Simulation summary

Task: estimate the r2SCAN+rVV10 result for As1 Cr1 S1 (Pmn2<sub>1</sub>, No. 31).
Answer: effective mass of electrons 0.83 mₑ

Task: estimate the r²SCAN result for LiBa<sub>2</sub>NiN<sub>2</sub> (lithium barium nickel nitride) (Pmmm, No. 47).
Answer: density ρ 5.18 g/cc, energy above the convex hull of competing phases 46 meV/atom, cohesion energy 3.83 eV atom⁻¹ and density of states at the Fermi energy 0.24 per eV per atom

Q: What does G0W0 with spin-orbit coupling give for KI5O13 (P1)?
A: The computed E<sub>g</sub> is 4.79 eV.

Task: estimate the r²SCAN result for LuIrB2 (Pnma).
Answer: spin polarization P of the electric current (P < 0 for minority spin) 0.0 %, min. plasma freq. over all directions 1.35 eV, maximum directional plasma frequency ω<sub>p</sub>,max 2.15 eV, bulk resistivity times mean free path, ρ<sub>0λ</sub> 60.5 10⁻¹⁶ Ω m², resistivity–mean free path product along the most favorable axis 41.2 10⁻¹⁶ Ω m² and ρ<sub>0λ</sub> along the worst transport axis 91.1 10⁻¹⁶ Ω m²

Task: estimate the HSE result for Be1 Ge1 S4 Zn1 (I-4, No. 82).
Answer: heat of formation -0.76 eV atom⁻¹

Q: What does r²SCAN give for Br2 F2 Na1 Sb1 (C2/c, No. 15)?
A: The computed E<sub>g</sub> is 3.50 eV.

Q: What does r²SCAN give for Sr<sub>3</sub>CdTa<sub>2</sub>O<sub>9</sub> (strontium cadmium tantalum oxide) (P-3m1, No. 164)?
A: The density ρ is 7.03 g/cc, the energy above the convex hull of competing phases is 30 meV/atom and the cohesion energy is 6.20 eV atom⁻¹.

Q: What does r²SCAN give for IrP<sub>2</sub> (iridium phosphide) (Pa-3, No. 205)?
A: The heat of formation is -0.61 eV atom⁻¹.